compound, system, theory, result
gaseous In(NH2NH)(CH3)2, -, ωB97X-D3(BJ), dipole moment μ 0.98 D
isolated system of one neutral fluorine atom and one neutral chlorine atom, "lowest electronic state found, positive if the Cl end is positive", scalar-relativistic r²SCAN, dipole moment at R = 0.8 Å -4.39 D; dipole moment at R = 0.9 Å -3.76 D; dipole moment at R = 1 Å -2.93 D; dipole moment at R = 1.1 Å -2.09 D; dipole moment at R = 1.2 Å -1.33 D; dipole moment at R = 1.3 Å -0.68 D
gaseous PMe2(NCO), -, PBE0-D3(BJ), "electric dipole moment 3.08 D; highest occupied molecular orbital eigenvalue, ε_HOMO -6.79 eV; theoretical HOMO–LUMO gap 6.44 eV; zero-point vibrational energy (ZPVE) 234.3 kJ/mol; standard entropy S° at 298 K 360 J/(mol K); harmonic vibrational frequency of the most intense IR band 2378 cm^-1"
gaseous SiCl(OCH3)3, -, ωB97X-D3(BJ), dipole moment μ 0.05 D
gaseous CF3CF=CHF, "name: (Z)-1,2,3,3,3-pentafluoropropene", ωB97M-V without VV10//ωB97X-D3(BJ), "μ 1.60 D; α_iso (static, electronic) 6.34 Å3"
gaseous MoOCl4, -, PBE0-D3(BJ), "electric dipole moment 0.14 D; highest occupied molecular orbital eigenvalue, ε_HOMO -8.86 eV; theoretical HOMO–LUMO gap 3.27 eV; zero-point vibrational energy (ZPVE) 23.4 kJ/mol; standard entropy S° at 298 K 379 J/(mol K); harmonic vibrational frequency of the most intense IR band 414 cm^-1"
gaseous Al2(NEt2)2(tBu)2Cl2, "from the crystal with space group P-1, 1 formula unit per primitive cell, hypothetical packing copied from the Ga analogue", rev-vdW-DF2, dipole moment μ 0.00 D; mean Al–Cl bond distance 2.170 Å; mean Al–C bond distance 2.001 Å; mean Al–N bond distance 1.983 Å
gaseous AsH2(NCO), name: (isocyanato)arsine, ωB97M-V without VV10//ωB97X-D3(BJ), μ 2.84 D
gaseous NbF4(NHMe), -, PBE0-D3(BJ), "electric dipole moment 3.02 D; highest occupied molecular orbital eigenvalue, ε_HOMO -8.24 eV; theoretical HOMO–LUMO gap 5.33 eV; zero-point vibrational energy (ZPVE) 166.3 kJ/mol; standard entropy S° at 298 K 402 J/(mol K); harmonic vibrational frequency of the most intense IR band 679 cm^-1"
gaseous PtBr2(CO)2, name: dibromodicarbonylplatinum, ωB97M-V without VV10//ωB97X-D3(BJ), μ 4.82 D
gaseous SiH2(NEt2), name: (diethylamido)dihydridosilicon, ωB97M-V without VV10//ωB97X-D3(BJ), μ 1.79 D
isolated system of one neutral carbon atom and one neutral rhenium atom, "lowest electronic state found, positive if the Re end is positive", scalar-relativistic r²SCAN, dipole moment at R = 0.2 Å -0.97 D; dipole moment at R = 0.25 Å -1.28 D; dipole moment at R = 0.3 Å -1.71 D; dipole moment at R = 0.35 Å -1.99 D; dipole moment at R = 0.4 Å -1.88 D; dipole moment at R = 0.45 Å -1.68 D
isolated system of one neutral calcium atom and one neutral germanium atom, "lowest electronic state found, positive if the Ge end is positive", scalar-relativistic r²SCAN, dipole moment at R = 1.1 Å -6.21 D; dipole moment at R = 1.2 Å -6.37 D; dipole moment at R = 1.3 Å -6.54 D; dipole moment at R = 1.4 Å -6.72 D; dipole moment at R = 1.5 Å -6.90 D; dipole moment at R = 1.6 Å -7.09 D
isolated system of one neutral technetium atom and one neutral tellurium atom, "lowest electronic state found, positive if the Te end is positive", scalar-relativistic r²SCAN, dipole moment at R = 1.4 Å 1.18 D; dipole moment at R = 1.5 Å 0.13 D; dipole moment at R = 1.6 Å -0.24 D; dipole moment at R = 1.8 Å -1.84 D; dipole moment at R = 2 Å -2.59 D; dipole moment at R = 2.2 Å -3.33 D
gaseous Ru(C7H4BrO2)(acac)2 (C7H4BrO2 has SMILES O=c1ccc(Br)ccc1[O-]), "from the crystal with space group P21, 2 formula units per primitive cell", rev-vdW-DF2, dipole moment μ 3.54 D; mean Ru–O bond distance 2.003 Å
gaseous Rh(EtCp)2, name: bis(ethylcyclopentadienyl)rhodium, ωB97M-V without VV10//ωB97X-D3(BJ), μ 0.53 D
gaseous H2O2, name: hydrogen peroxide, ωB97M-V without VV10//ωB97X-D3(BJ), "μ 1.74 D; α_iso (static, electronic) 2.20 Å3"
gaseous Ni(CH3N(CH3)CH2CH(CH2)O)(dmap), dmap: 1-dimethylamino-2-propoxide, ωB97X-D3(BJ), dipole moment μ 0.46 D
gaseous NbI5, name: niobium pentaiodide, ωB97M-V without VV10//ωB97X-D3(BJ), μ 0.02 D
gaseous MoO(NH2)F3, -, ωB97X-D3(BJ), dipole moment μ 4.47 D
gaseous MoCl(NH2)4, -, PBE0-D3(BJ), "electric dipole moment 3.89 D; highest occupied molecular orbital eigenvalue, ε_HOMO -6.49 eV; theoretical HOMO–LUMO gap 4.20 eV; zero-point vibrational energy (ZPVE) 273.9 kJ/mol; standard entropy S° at 298 K 412 J/(mol K); harmonic vibrational frequency of the most intense IR band 575 cm^-1"
gaseous TaCl4(NMe2), -, PBE0-D3(BJ), "electric dipole moment 4.58 D; highest occupied molecular orbital eigenvalue, ε_HOMO -8.09 eV; theoretical HOMO–LUMO gap 5.13 eV; zero-point vibrational energy (ZPVE) 229.5 kJ/mol; standard entropy S° at 298 K 477 J/(mol K); harmonic vibrational frequency of the most intense IR band 365 cm^-1"
gaseous SrMe2, -, PBE0-D3(BJ), "electric dipole moment 6.34 D; highest occupied molecular orbital eigenvalue, ε_HOMO -4.99 eV; theoretical HOMO–LUMO gap 3.42 eV; zero-point vibrational energy (ZPVE) 169.1 kJ/mol; standard entropy S° at 298 K 352 J/(mol K); harmonic vibrational frequency of the most intense IR band 3050 cm^-1"
gaseous As2, name: diarsenic, ωB97M-V without VV10//ωB97X-D3(BJ), μ 0.00 D
gaseous Rh(CO)4, -, PBE0-D3(BJ), "electric dipole moment 0.00 D; highest occupied molecular orbital eigenvalue, ε_HOMO -5.67 eV; theoretical HOMO–LUMO gap 2.13 eV; zero-point vibrational energy (ZPVE) 82.8 kJ/mol; standard entropy S° at 298 K 416 J/(mol K); harmonic vibrational frequency of the most intense IR band 2108 cm^-1"
isolated system of one neutral sulfur atom and one neutral manganese atom, "lowest electronic state found, positive if the Mn end is positive", scalar-relativistic r²SCAN, dipole moment at R = 0.2 Å -4.48 D; dipole moment at R = 0.25 Å -3.11 D; dipole moment at R = 0.3 Å -3.23 D; dipole moment at R = 0.35 Å -3.11 D; dipole moment at R = 0.4 Å 0.07 D; dipole moment at R = 0.45 Å 0.07 D
gaseous IrCp(N2), name: (cyclopentadienyl)(dinitrogen)iridium, ωB97M-V without VV10//ωB97X-D3(BJ), μ 1.62 D
gaseous Mo(OSi(OSiH3)3)Cl5, -, ωB97X-D3(BJ), dipole moment μ 2.48 D
gaseous AlBrI2, -, ωB97X-D3(BJ), dipole moment μ 0.42 D
isolated system of one neutral helium atom and one neutral niobium atom, "lowest electronic state found, positive if the Nb end is positive", scalar-relativistic r²SCAN, dipole moment at R = 0.3 Å 0.50 D; dipole moment at R = 0.35 Å 0.58 D; dipole moment at R = 0.4 Å 0.67 D; dipole moment at R = 0.45 Å 0.79 D; dipole moment at R = 0.5 Å 0.91 D; dipole moment at R = 0.6 Å 1.12 D
gaseous MoCl3(OiPr)2, -, PBE0-D3(BJ), "electric dipole moment 4.55 D; highest occupied molecular orbital eigenvalue, ε_HOMO -6.75 eV; theoretical HOMO–LUMO gap 3.23 eV; zero-point vibrational energy (ZPVE) 527.4 kJ/mol; standard entropy S° at 298 K 570 J/(mol K); harmonic vibrational frequency of the most intense IR band 1002 cm^-1"
gaseous AlO(OH), name: hydroxooxoaluminium, ωB97M-V without VV10//ωB97X-D3(BJ), μ 5.47 D